Formula & Symmetry & System & Functional & Result \\
\hline
Ti5Ga2C3 & R-3m & - & r²SCAN & E$_{form}$ -0.90 eV atom⁻¹ \\
HfTaN2 & C2/m & no spin & r²SCAN & ρ$_{calc}$ 14.35 g/cm³; atomisation energy per atom 7.44 eV atom⁻¹; density of states at the Fermi level 0.206 per eV per atom \\
Zr5C4 & R-3m & - & r²SCAN & E$_{form}$ -0.91 eV atom⁻¹ \\
IrNi$_5$ & No. 12 & - & r²SCAN & net spin moment 0.81 μB/atom \\